crystal	symmetry	case	method	remark	result
bare InAs(110)	-	band of the C-H stretch of CH3 bonded to N (the lower in wavenumber of 2 such; one mode per cell) at the reacting site after the step SiMe3(NMe2) → SiMe3* + NMe2*, 1.6 nm² cell	DFT-PBEsol	the product may have lower forms	mean length of the stretching bonds 1.116 Å
H-passivated Si(110) (initially one H per top-layer Si) with HF added at a coverage of 4.8 nm⁻²	-	recoil ejection of SiF3 from the surface, kick along the outward normal to the group SiF3 as a whole, which has 1 Si-Si bond to the surface and whose Si lies 1.43 Å below the highest atom, 1.25 nm² cell at 0 K	HSE06 on r2SCAN geometries	the same calculation in r2SCAN missed its lab check on differences between elements' cohesive energies	frozen-atom removal energy (to take neutral SiF3 far away with every atom frozen) 3.10 eV
fluorinated wurtzite ZnO(101̄0) slab, 11.9 F per nm²	-	C atom (bonded to 2 H, O and C) of intact adsorbed EtOH, coverage 0.75 per nm²	PBEsol ΔSCF on r2SCAN+rVV10 geometries	its lab check passed, but had no case like this; the surface is metastable, as it has a lower form	core-level C 1s binding energy (from the vacuum level of the adsorbate-free surface, calibrated to one measured line) 292.31 eV
amorphous Ga-Zn oxide (Ga:Zn = 5:1)	-	O atom (neighbours Ga at 1.75 Å (which has 4 O), Ga at 1.78 Å (4 O)), defect-free, quenched sample 5, 1 eV broadening, energy scale calibrated to ZnO's measured peak	LAK with a full core hole on r2SCAN geometries	such values missed their lab check; a learned potential made the glass	peak energy of the O K-edge absorption (5th of 5 peaks) 547.3 eV
AlGa₃P₄	No. 215	W_Ga, an ordered alloy	r2SCAN with HSE06 band edges	such peaks were too low in GaN	emission peak if radiative (hole capture at charge 0) 1.09 eV
singly coordinated O bonded to one Si near the a-SiO₂/monolayer MoS₂ interface	-	1.1 Å into the amorphous SiO2 from interface 2, total charge 0, reaction: O-H + H′2 → O-H′ + HH′	RPBE + transition-state theory with a kT/h prefactor	one path at one site in one model; the same calculation in HSE06 missed its lab check	log10 of the zero-point-corrected forward rate per second (at 125 °C) -25.4; log10 of the zero-point-corrected forward rate per second (at 400 °C) -9.5; log10 of the zero-point-corrected reverse rate per second (at 125 °C) -24.7; log10 of the zero-point-corrected reverse rate per second (at 400 °C) -9.1
the reaction CHCC* → CH* + C2* on Sc/Si-terminated ScSi(010) (axes c < a < b)	-	-	optB88-vdW//rev-vdW-DF2	not checked against measurements	reaction energy (each species adsorbed separately) 0.27 eV
thermal-mode ALD of Mo₅Si₃, step 1 MoBr₄, step 2 Si₂H₆, on the Si-terminated Mo₅Si₃(110) growth surface	-	doses: 10 Pa for 2 s then 100 Pa for 10 s, with 5 s purges	a mean-field microkinetic model on r2SCAN+rVV10//rev-vdW-DF2 (worse than guessing on published processes)	this model missed its lab check; growth from the precursor alone may be false; some by-products' volatility is assumed; no growth of Mo5Si3; that may be false, as this functional puts deposition too far uphill; the outcome rests on a by-product's vapour pressure, which is very unsure	net Mo growth per cycle (400 °C) 0.019 atoms/nm²; net Si growth per cycle (400 °C) 0.038 atoms/nm²